Computed values

crystal & space group & method & computed band gap [eV] \\
\hline
KGd4H3Br8 & P-6m2 & HSE06 & 1.06 \\